{"compound": "tetragonal LaIrSi3(100) surface", "space_group": "I4mm, No. 107", "system": "8.6 Å slab", "method": "DFT-PBE", "D(E) averaged from about 0.2 eV below to about 0.2 eV above E_F [states/eV per atom]": 0.458}
{"compound": "In2PAs", "space_group": "R3m", "system": "Si substituting for In (next to 1 As and 3 P), 1 in 14", "method": "DFT-PBE", "remark": "doubtful", "c [angstrom]": 20.96, "ΔV_atom/V_atom [%]": -1.531}
{"compound": "TiZrSnS6", "system": "2D form", "method": "DFT-PBEsol", "E_f [eV atom⁻¹]": -1.08}
{"compound": "hexagonal boron nitride", "space_group": "P-6m2, No. 187", "method": "PW91", "remark": "doubtful: it includes the strain energy of another functional's geometry", "E_f [eV atom⁻¹]": -1.28, "experiment": "BN (hexagonal, P63/mmc): formation enthalpy = -254.4 kJ/mol (298 K)"}
{"compound": "tetragonal Li3AgBe4P4", "space_group": "I4mm, No. 107", "system": "neutral point defect V_P (site 2 of 3), supercell size: 24 atoms", "method": "DFT-PBE", "remark": "doubtful", "total spin magnetic moment of the cell [μ_B]": 0.032, "largest single-site spin moment (m_max) [μ_B]": 0.001}
{"compound": "rhombohedral LiScTe2(11-20) surface", "space_group": "R3m, No. 160", "system": "4.6 Å slab", "method": "DFT-PBE", "electron affinity (EA) [eV]": 3.88}
{"compound": "tetragonal PtSe", "space_group": "P4_2/mmc, No. 131", "system": "point defect Sb_Se, on 1 of 16 sublattice sites", "method": "DFT-PBEsol", "ΔE_sub [eV]": 1.17}
{"compound": "rhombohedral SrCdF4(11-20) surface", "space_group": "R-3m, No. 166", "system": "4.0 Å slab", "method": "MACE-MPA-0 (machine-learned potential)", "surface energy [J m-2]": 0.46}
{"compound": "orthorhombic PtPdGeSi(100) surface", "space_group": "Pmn2_1, No. 31", "system": "7.2 Å slab", "method": "DFT (LDA)", "remark": "doubtful: it includes the strain energy of another functional's geometry", "surface energy [J m-2]": 1.56}
{"compound": "rock-salt scandium monosulfide(110) surface", "system": "7.3 Å slab", "method": "optB86b-vdW", "E_vac − E_F [eV]": 3.35}
{"compound": "monoclinic NbW2S6", "space_group": "Cm, No. 8", "method": "r²SCAN+D3(BJ)", "mean atomic volume [Å³ per atom]": 18.3}
{"compound": "orthorhombic TiVCo2Si2(100) surface", "space_group": "Pmn2_1, No. 31", "system": "3.6 Å slab", "method": "DFT-r2SCAN", "E_vac − E_F [eV]": 4.63}
{"compound": "monoclinic Si3CO8", "space_group": "C2, No. 5", "system": "neutral point defect H_i, supercell size: 24 atoms", "method": "PBE0@PBE", "remark": "doubtful", "computed widest gap in the density of states around E_F [eV]": 4.248}
{"compound": "orthorhombic ZrTiSi2", "space_group": "Pmc2_1, No. 26", "method": "PET-OMat-S (machine-learned potential)", "remark": "without LO-TO splitting", "highest-frequency Γ mode without LO–TO splitting [cm-1]": 416}
{"compound": "monoclinic Ca2SrMgSi2", "space_group": "P2_1/c, No. 14", "system": "point defect La_Ca (8-fold site), on 1 of 8 sublattice sites", "method": "DFT-PBEsol", "remark": "doubtful", "total spin magnetic moment of the cell [μ_B]": 0.000, "largest single-site spin moment (m_max) [μ_B]": 0.000}
{"compound": "AlTaO4", "space_group": "C2/m", "system": "(001) surface, 12.3 Å film", "method": "DFT-PBE", "IP [eV]": 6.81}